Simulation summary

niobium telluride Nb2Te3 (space group C2/m), (100)-oriented surface, slab thickness = 6.2 Å | DFT-PBEsol | surface energy σ 0.16 J m⁻²
tantalum vanadium carbide Ta3V2C5 (space group I4/mmm), (110)-oriented surface, slab thickness = 8.7 Å | optPBE-vdW | workfunction 3.99 eV
nickel silver zinc antimonide Ni10Ag2ZnSb3 (space group Pmm2), well-separated dopants | optB88-vdW | density of electronic states g(E) within roughly 0.4 eV on either side of the Fermi level 0.723 states/eV per atom
zirconium osmium arsenide ZrOsAs (space group P-62m), (10-10)-oriented surface, slab thickness = 22.7 Å | r2SCAN+SOC | density of electronic states g(E) within roughly 0.2 eV on either side of the Fermi level 0.483 states/eV per atom
TiS (titanium(II) sulfide) (space group P-6m2), substitutional Mn impurity at the Ti site, 1-in-18 replacement | DFT-PBEsol | ΔE_sub 2.54 eV
BaAg3Te3 (space group R-3) | HISS | density of electronic states g(E) within roughly 0.4 eV on either side of the Fermi level 0.509 states/eV per atom
Y2MnPt3Si4 (space group P-4m2), Mo substituting for Mn, 1 in 4 | HSE12s | density of electronic states g(E) within roughly 0.4 eV on either side of the Fermi level 0.311 states/eV per atom | electron spin polarization in an energy window around EF 3.87 % | net spin magnetisation per cell 11.87 Bohr magnetons | largest atomic spin magnetic moment 4.286 Bohr magnetons
Cu2LiS2Se2Ta (space group P2) | DFT (LDA) (remark: doubtful: it includes the strain energy of another functional's geometry) | E_form -0.74 eV/atom
SrAg2Zn2 (space group P4/nmm), (100) surface, 8.9 Å film | PET-OMat-S (machine-learned potential) | surface energy σ 0.61 J m⁻²
MnIr3Al2 intermetallic (space group P4/mmm) | optB86b-vdW+SOC | density of electronic states g(E) within roughly 0.4 eV on either side of the Fermi level 0.420 states/eV per atom | largest atomic spin magnetic moment 3.453 Bohr magnetons | magnitude of the largest atomic orbital magnetic moment 0.049 Bohr magnetons
rubidium strontium tin selenide Rb2SrSn2Se4 (space group C2/m), (010)-oriented surface, slab thickness = 8.4 Å | hybrid DFT (HSE06) | average nearest-neighbor distance 2.764 angstrom | geometric slab thickness excluding atomic radii 7.991 angstrom | shortest interatomic distance 2.525 angstrom
manganese aluminum fluoride MnAlF5 (space group Cmcm), substitutional Cu impurity at the Mn site, 1-in-6 replacement | DFT (r2SCAN) | ΔE_sub 3.51 eV
RuIr intermetallic (space group Pmma), (001)-oriented surface, slab thickness = 9.4 Å | HISS (remark: doubtful: it includes the strain energy of another functional's geometry) | surface energy σ 3.35 J m⁻²
Au5Cu intermetallic (space group P-62m), (10-10)-oriented surface, slab thickness = 17.0 Å | DFT (r2SCAN) | surface energy σ 1.06 J m⁻²
IrCo2Al, (110) film, about 7 Å thick, with Cu for the outermost Al | hybrid DFT (HSE06) | density of electronic states g(E) within roughly 0.2 eV on either side of the Fermi level 0.235 states/eV per atom | electron spin polarization in an energy window around EF 4.52 % | largest atomic spin magnetic moment 2.127 Bohr magnetons
hafnium iron phosphide Hf4FeP (space group P4/mcc), substitutional Cl impurity at the P site, 1-in-4 replacement | DFT (r2SCAN) | density of electronic states g(E) within roughly 0.4 eV on either side of the Fermi level 0.847 states/eV per atom
iron sulfide Fe9S8 (space group Fm-3m) | DFT-PBEsol (remark: doubtful) | density of electronic states g(E) within roughly 0.4 eV on either side of the Fermi level 1.018 states/eV per atom | electron spin polarization in an energy window around EF -54.38 % | largest atomic spin magnetic moment 1.093 Bohr magnetons
CoCrO4 (cobalt(II) chromate) (space group Cmcm), (110)-oriented surface, slab thickness = 4.5 Å | r2SCAN+rVV10 | largest atomic spin magnetic moment 2.627 Bohr magnetons
FeIr2Rh (space group Pmm2) | DFT-PBEsol (remark: not the ground state) | bulk modulus B 279 GPa
Ti2WNi intermetallic (space group P4/mmm), (110)-oriented surface, slab thickness = 6.6 Å | r2SCAN+rVV10 | workfunction 4.57 eV
lanthanum europium aluminum germanide LaEu2Al6Ge6 (space group P-31m) | PET-OMat-S (machine-learned potential) | V/N 22.5 Å³/atom
BaMgAuGa2 intermetallic (space group Imm2) | hybrid DFT (HSE06) | density of electronic states g(E) within roughly 0.2 eV on either side of the Fermi level 0.414 states/eV per atom
Cu2ZnSiSe4 (copper zinc silicon selenide) (space group Pmn21), substitutional Bi impurity at the Si site, 1-in-4 replacement | SevenNet-l3i5 (machine-learned potential) | ΔE_sub 0.91 eV
TaNiRh (space group C2) | optPBE-vdW (remark: doubtful: the cell and its end members may not have kept one structure) | ΔH_mix relative to TaRh2 (Immm) and TaNi2 (Immm) -39.20 meV atom⁻¹
lanthanum palladium silver phosphide La2Pd3AgP4 (space group C222), substitutional Cu impurity at the Pd site (4-fold site), 1-in-9 replacement | DFT-PBEsol | density of electronic states g(E) within roughly 0.4 eV on either side of the Fermi level 0.324 states/eV per atom
ordered CdS0.8Se0.2 (space group I-4) | revM11 | calculated band gap Eg 6.40 eV
indium aluminum phosphide In2AlP3 (space group C2221), neutral P-on-Al antisite defect, 24-atom supercell, referenced to the pure elements | PBEsol+D3(BJ) (remark: doubtful: it includes the strain energy of another functional's geometry) | formation enthalpy 2.88 eV
calcium bismuth oxide CaBiO3 (space group P21/c), (010)-oriented surface, slab thickness = 9.0 Å | hybrid DFT (HSE06) | calculated minimum vertical band gap 2.293 eV
IrNi2 (space group I4/mmm), Pt substituting for Ni, 1 in 18 | DFT-PBEsol | ΔE_sub 0.00 eV
CoAsS (cobalt arsenic sulfide) (space group Pmn21), substitutional Se impurity at the S site, 1-in-8 replacement | rMS-RPBEl (remark: doubtful: it includes the strain energy of another functional's geometry) | ΔE_sub 0.27 eV
YInSn (space group P3m1) | TASK | density of electronic states g(E) within roughly 0.2 eV on either side of the Fermi level 0.097 states/eV per atom
AgAl3As2Te2 (space group P-4m2), substitutional S impurity at the Te site, 1-in-8 replacement | hybrid DFT (HSE06) (remark: doubtful: it includes the strain energy of another functional's geometry) | ΔE_sub -0.75 eV